DFT results

formula & symmetry & case & method & remark & density of states within about 0.4 eV of the Fermi energy [states/eV per atom] \\
\hline
Ag$_2$Ga$_7$Sr$_3$ & C2/m & neutral Vac$_{\mathrm{Ag}}$, simulation box of 36 atoms & TM & - & 0.405 \\
Mn$_4$RuTa & F$\bar{4}$3m & Ag$_{\mathrm{Ru}}$, substitution level 1/4 & MS-PBEl & doubtful: the average over energy may be far from the value at the Fermi level itself, and can even change the other way & 1.161 \\